HSE06 run on an O vacancy with 2 N in place of 2 O beside it near the interface of amorphous SiO2 on amorphous InGaZnO4 (model 2), 6.6 Å into the amorphous InGaZnO4 from interface 1 (remark: one site in one model; one charge is only metastable; the glass itself may hold the carrier; the defect moves or rebonds away from this site; an unsure charge correction; this method missed its lab check) finished: thermodynamic transition level ε(+2/0) relative to the valence band maximum of amorphous InGaZnO4 = 2.77 eV